{"compound": "near-interfacial V_O defect containing 2 added H atoms, a-Al2O3 on a-InGaZn4O7", "system": "6.4 Å into the amorphous InGaZn4O7 from interface 1", "method": "DFT (r2SCAN)", "remark": "one site in one model; a lower structure may be missing; the passivant doesn't stay bonded at the defect; includes a wider rearrangement of the stack; not checked against measurements", "total detachment energy of 2 H to free atoms, Fermi level at the valence band edge of amorphous InGaZn4O7 [eV]": 8.44, "Eb relative to 2 free H atoms (positive if bound), EF at midgap of a-InGaZn4O7 [eV]": 7.12}
{"compound": "an O vacancy with added 2 H near the interface of amorphous Al2O3 on amorphous In3GaZn2O8", "system": "0.4 Å into the amorphous Al2O3 from interface 2", "method": "hybrid DFT (HSE06)", "remark": "one site in one model; a nearby site is lower; a lower state of another sort isn't counted; includes a wider rearrangement of the stack; a lower structure may be missing; not checked against measurements", "E_bind(2 H) referenced to free atoms, positive for binding, q = +2 for both initial and final states [eV]": 4.90, "binding energy against dissociation into 2 free H atoms (positive = bound), at EF = EC of amorphous In3GaZn2O8 [eV]": 4.90}